First-principles data

| Formula | Symmetry | Case | Functional | Result |
|---|---|---|---|---|
| W₂MoSi₆ (tungsten molybdenum silicide) | Fmmm, orthorhombic | - | optB88-vdW | mean density of states in a window of roughly ±0.4 eV centred on EF 0.132 states/eV per atom |
| ordered Ge₀.₂₅Si₀.₇₅(112̄0) surface | R3m, rhombohedral | 11.6 Å layer with hydrogen surface passivation | r2SCAN | VBM depth below vacuum 4.70 eV |